Simulation summary

[DFT (r2SCAN)] ThTcCoSi2(001) surface (I-4m2, No. 119), spin-restricted: WF = 2.48 eV
[DFT (r2SCAN)] Sc2Co3Ga (R-3m), (21-31) surface: WF = 3.57 eV
[DFT (r2SCAN)] L12 Pt3Sn(211) surface (Pm-3m, No. 221): WF = 5.00 eV
[r²SCAN+rVV10] Na4Hf3Be8(0001) surface (R-3m, No. 166): WF = 2.65 eV
[DFT (r2SCAN)] Ta3Ni7Sb2(001) surface (P-4m2, No. 115), spin-restricted: WF = 4.70 eV
[DFT (r2SCAN)] Ba3NTe (P63/mmc), (21-30) surface: WF = 2.33 eV
[DFT (r2SCAN)] ReOs3Ir3 (P63/m), (21-30) surface: WF = 5.22 eV
[DFT (r2SCAN)] AcPd2As2(112) surface (I4/mmm, No. 139): WF = 3.68 eV
[DFT (r2SCAN)] TiRuO4(010) surface (Cmmm, No. 65): WF = 5.73 eV
[DFT (r2SCAN)] Cr4ZrN5(101) surface (C2/m, No. 12): WF = 3.53 eV
[DFT (r2SCAN)] Mn3P(001) surface (I-4, No. 82): WF = 4.28 eV
[DFT (r2SCAN)] SmBe2Si2(116) surface (I4/mmm, No. 139): WF = 3.91 eV